{"compound": "Al9Mg2Y", "space_group": "R-3m", "method": "DFT-r2SCAN", "ε_1 at 633 nm": -21, "ε_2 at 633 nm": 31}
{"compound": "AsBi2Sc4Te", "space_group": "P2/m", "method": "r²SCAN+rVV10", "ε_1 at 633 nm": 8.6, "ε_2 at 633 nm": 11}
{"compound": "Zr3Ni2RuGa3", "space_group": "P-62m", "method": "DFT-r2SCAN", "ε_1 at 633 nm": 14, "ε_2 at 633 nm": 19}
{"compound": "CLa2Sc2Si2", "space_group": "I4/mmm", "method": "DFT-r2SCAN", "ε_1 at 633 nm": 2.4, "ε_2 at 633 nm": 14}
{"compound": "AgGe4La2Pt3", "space_group": "P-4m2", "method": "DFT-r2SCAN", "ε_1 at 633 nm": -0.81, "ε_2 at 633 nm": 12}
{"compound": "Ga11Ti5", "space_group": "P4mm", "method": "DFT-r2SCAN", "ε_1 at 633 nm": 7.9, "ε_2 at 633 nm": 27}
{"compound": "O5Sc5Si", "space_group": "C2/m", "method": "DFT-r2SCAN", "ε_1 at 633 nm": 6.0, "ε_2 at 633 nm": 3.7}
{"compound": "CsTl2TeSe", "space_group": "P21/m", "method": "r²SCAN+rVV10", "ε_1 at 633 nm": 6.8, "ε_2 at 633 nm": 5.1}